Crystal & System & Functional & Remark & Result \\
\hline
amorphous InGaZnO4 & Zn atom (bonded to 5 O; 2.72 Å from the defect) at interstitial H (charge +1; as a hydroxyl; nearest metals Ga at 2.4 Å, Ga at 2.5 Å, Zn at 2.7 Å, Ga at 3.0 Å and Ga at 3.1 Å) & DFT (r2SCAN) & such values missed their lab check; a learned potential made the glass & quadrupole coupling C_Q of ⁶⁷Zn 11.3 MHz; field-gradient asymmetry η 0.54 \\
amorphous InGaZnO_x (In/Ga/Zn molar ratio 2/3/1) & Zn atom (bonded to 4 O; to 5 O without the defect; 2.54 Å from the defect) at interstitial H (charge -1; as a hydroxyl; nearest metals Zn at 2.5 Å, Ga at 2.6 Å, In at 2.8 Å, In at 2.9 Å and In at 3.0 Å) & HSE06 on r2SCAN geometries & such values missed their lab check; a learned potential made the glass; metals trap two of the electrons, and in HSE06 such forms are almost never as stable as charge +1; includes a lasting rearrangement of the glass; the sign means little, as η is near 1 & quadrupole coupling C_Q of ⁶⁷Zn -23.0 MHz \\
amorphous InGaZnO_x (In/Ga/Zn molar ratio 5/1/3) & Zn atom (bonded to 5 O; to 4 O without the defect; 3.80 Å from the defect) at interstitial H (charge -1; as a hydroxyl; nearest metals In at 2.5 Å, In at 2.6 Å, In at 2.6 Å, In at 2.7 Å and Zn at 3.4 Å) & HSE06 on r2SCAN geometries & such values missed their lab check; a learned potential made the glass; it may ionize in a larger cell; metals trap two of the electrons, and in HSE06 such forms are almost never as stable as charge +1; includes a lasting rearrangement of the glass & quadrupole coupling C_Q of ⁶⁷Zn 12.0 MHz \\
amorphous InGaZnO_x (In/Ga/Zn molar ratio 1/1/4) & Zn atom (bonded to 4 O; 3.99 Å from the defect) at interstitial H (charge -1; as H on metal; nearest metals Zn at 1.6 Å, Zn at 1.9 Å, Zn at 2.6 Å, Zn at 2.8 Å and Zn at 2.9 Å) & LAK on r2SCAN geometries & such values missed their lab check; a learned potential made the glass; usually not the lowest form at this charge; includes a lasting rearrangement of the glass & quadrupole coupling C_Q of ⁶⁷Zn -19.8 MHz \\